First-principles data

| Formula | Case | Functional | Remark | Energy to remove that O from the film and insert it into the electrode [eV] |
|---|---|---|---|---|
| zero-bias MIM junction of FE HfO2(001) (Pca2_1) with Rh(110) on both sides | 8 cation planes thick, fcc Rh strained to fit the film, abrupt single-domain model, polarization counted from cubic fluorite, polarized from bottom to top, with one O moved from the film's outermost layer into the electrode at the bottom interface, one per 79 Å², neutral cell | PBEsol with a finer k-mesh on r²SCAN+rVV10 geometries | the same calculation in r2SCAN+rVV10 missed its lab check | 2.84 |